Computed values

Calculations on F on O's site in amorphous In-Zn oxide (In:Zn = 1:3) (at an O site originally bonded to Zn at 1.95 Å, Zn at 1.99 Å, Zn at 2.04 Å, In at 2.08 Å) with HSE06 (relaxed in HSE06) (remark: a learned potential made the glass; not checked against measurements; one site in one model; may include the glass's own relaxation; the ion has left its site, so it's more like an interstitial near a neutral vacancy) yield a trap depth E_c − E_t (+/-) of -0.59 eV.
Calculations on interstitial O in amorphous InGaZnO4 of low density (5.24 g/cm³) (at a site where it rests at charge 0 as a peroxide ion, with O bonded to In at 2.18 Å, In at 2.21 Å, and O bonded to Ga at 1.96 Å, In at 2.22 Å) with r²SCAN (remark: a learned potential made the glass; not checked against measurements, and a related check on crystals missed; the RPA puts such levels lower in energy; one site in one model) yield a trap depth E_c − E_t (0/2-) of 1.22 eV.